Calculated properties

compound  case  functional  remark  binding energy of occupied level 9 (counted from the highest, with levels of like energy grouped) [eV]  binding energy of occupied level 10 (counted from the highest, with levels of like energy grouped) [eV]  binding energy of occupied level 11 (counted from the highest, with levels of like energy grouped) [eV]
gaseous B(OEt)  name: ethoxoboron  G0W0@ωB97X-D3(BJ)//ωB97X-D3(BJ)  not checked against measurements  22.4  25.6  33.1